Calculated properties

r²SCAN predicts that an O atom (bonded to 2 In and 1 Ga; 3.93 Å from the defect) at interstitial H (charge -1; as H on metal; nearest metals Zn at 1.7 Å, In at 1.9 Å, Zn at 2.7 Å, In at 2.9 Å and Ga at 3.3 Å) in amorphous InGaZnO4 (remark: not checked against measurements; a learned potential made the glass; usually not the lowest form at this charge; includes a lasting rearrangement of the glass; without the cell's charged background, about 0.2 eV higher per unit of positive charge; with the core hole its sign may differ) has an initial-state ΔBE(O 1s) vs. the O mean in the defect-free film of -0.27 eV and an initial-state O 1s core-level binding energy shift relative to the same atom in the defect-free structure of -0.17 eV. r²SCAN gives an O atom (of a hydroxyl; neighbours In at 2.14 Å (which has 5 O), In at 2.20 Å (6 O), In at 2.60 Å (5 O); H at 1.000 Å; 1.0 Å from the defect) at an O vacancy holding two H (charge +2; as one H on metal and a hydroxyl; the missing O was bonded to 3 In and 1 Zn; nearest metals In at 2.1 Å, In at 2.1 Å, In at 2.6 Å, Zn at 2.7 Å and In at 3.6 Å) in amorphous multicomponent oxide with In, Ga and Zn cations in a mole ratio of 5:1:3 (remark: not checked against measurements; a learned potential made the glass; includes a lasting rearrangement of the glass; without the cell's charged background, about 0.2 eV higher per unit of positive charge; with the core hole its sign may differ) an initial-state ΔBE(O 1s) vs. the O mean in the defect-free film of 0.47 eV and an initial-state O 1s core-level binding energy shift relative to the same atom in the defect-free structure of 1.08 eV. r²SCAN predicts that an O atom (of a hydroxyl; neighbours In at 2.12 Å (which has 6 O), In at 2.20 Å (6 O), In at 2.38 Å (6 O); H at 0.984 Å; 0.98 Å from the defect) at interstitial H (charge +1; as a hydroxyl; nearest metals In at 2.7 Å, In at 2.7 Å, In at 2.8 Å, In at 3.0 Å and In at 3.1 Å) in amorphous multicomponent oxide with In, Ga and Zn cations in a mole ratio of 4:1:1 (remark: not checked against measurements; a learned potential made the glass; the structure isn't a minimum in HSE06; includes a lasting rearrangement of the glass; without the cell's charged background, about 0.2 eV higher per unit of positive charge; with the core hole its sign may differ) has an initial-state ΔBE(O 1s) vs. the O mean in the defect-free film of 0.80 eV and an initial-state O 1s core-level binding energy shift relative to the same atom in the defect-free structure of 1.03 eV. r²SCAN predicts that an O atom (bonded to 3 In; 3.43 Å from the defect) at an O vacancy holding two H (charge 0; as two H on metals; the missing O was bonded to 2 In and 2 Zn; nearest metals Zn at 2.0 Å, In at 2.1 Å, In at 2.2 Å, Zn at 2.5 Å and Zn at 3.4 Å) in amorphous multicomponent oxide with In, Ga and Zn cations in a mole ratio of 2:1:1 (remark: not checked against measurements; a learned potential made the glass; with the core hole its sign may differ) has an initial-state ΔBE(O 1s) vs. the O mean in the defect-free film of -0.18 eV and an initial-state O 1s core-level binding energy shift relative to the same atom in the defect-free structure of 0.26 eV.